Simulation summary

An O atom (bonded to 1 Ga and 2 Zn; to 2 Ga and 2 Zn without the defect; 3.92 Å from the defect) at an O vacancy holding one H (charge -1; as H on metal; the missing O was bonded to 1 In, 2 Ga and 1 Zn; nearest metals Ga at 1.8 Å, Ga at 2.1 Å, In at 2.3 Å, Zn at 2.4 Å and In at 3.7 Å) in non-crystalline InGaZnO4 was studied in HSE06 on r2SCAN geometries (remark: such values missed their lab check; a learned potential made the glass; metals trap two of the electrons, and in HSE06 such forms are almost never as stable as charge +1), where its ¹⁷O NMR quadrupolar coupling parameter C_Q equals 3.97 MHz.

Within r2SCAN, an O atom (bonded to 1 In and 2 Ga at 1.85 to 2.23 Å) in amorphous In-Ga oxide (In:Ga = 1:1) (defect-free, quenched sample 3) (remark: such values missed their lab check; a learned potential made the glass) is found to have a ¹⁷O NMR quadrupolar coupling parameter C_Q of 6.15 MHz and a ηQ of 0.28.

Within HSE06, an adatom of O on free-standing monolayer MoS2 (2H) under 2% biaxial compression (remark: not checked against measurements) is found to have a binding energy of the free neutral atom to the sheet (positive if bound) of 3.02 eV.

gaseous Re(O)H (name: hydridooxorhenium) was studied in ωB97M-V//ωB97X-D3(BJ) (remark: a ground state's spin is unsure), where its weight of Re-centered 5d orbitals in the vertical-ionization hole orbital equals 60 %, its weight of Re-centered 6s orbitals in the vertical-ionization hole orbital equals 36 % and its root-mean-square orbital radius r_rms of the electron removed by vertical ionization equals 1.4 angstrom.

Within harmonic transition-state theory on optB88-vdW//rev-vdW-DF2, the PO* → O* + P* step on silicon-terminated C54-TiSi2(111) (remark: the same calculation in rev-vdW-DF2 missed its lab check on barriers) is found to have a log10 k_fwd (s⁻¹) at 200 °C of 11.2, a log10 k_fwd (s⁻¹) at 300 °C of 11.5, a log10 k_fwd (s⁻¹) at 400 °C of 11.7 and a log10 of the reverse rate coefficient in s⁻¹ per surface site at 300 °C, for unit coverages of the reacting species of 3.1.

Within ωB97M-V/SMD//B3LYP-D4, the intermediate in the aqueous cleavage of the Si-C bond of Si(OH)F2-CH2SiH3 (a cluster model of SiC or SiCO) by F⁻ (3 further explicit waters, etchant at 1 mol/L, associative path; at this point: adduct) is found to have a Wiberg bond order between the central Si and the leaving C of 0.74, an IAO partial charge of the central Si of 1.91 e and an IAO partial charge of the leaving carbon atom of -1.13 e.

Within LAK on r2SCAN geometries, an H atom (neighbours Ga at 1.54 Å (which has 3 O); nearest O at 2.46 and 2.53 Å) at interstitial H (charge -1; as H on metal; nearest metals Ga at 1.5 Å, Ga at 2.6 Å, Ga at 2.9 Å, In at 2.9 Å and In at 3.3 Å) in amorphous In-Ga mixed oxide with a molar In-to-Ga ratio of 2:1 (remark: such values missed their lab check, which had only other elements; a learned potential made the glass; usually not the lowest form at this charge; includes a lasting rearrangement of the glass) is found to have a C_Q(²H) of 0.083 MHz and a ηQ of 0.04.

Within r2SCAN, Ge on In's site in bixbyite In2O3 (Ia-3) (charge +1, on the In site with 6 O at 2.18 Å, atom: O with 1 Ge at 1.95 Å and 3 In at 2.20 to 2.29 Å, 2.0 Å from the defect) is found to have a ground-state partial charge on oxygen from Bader analysis of -1.29 e and a shift in the QTAIM atomic charge of O from its value in the defect-free crystal of 0.00 e.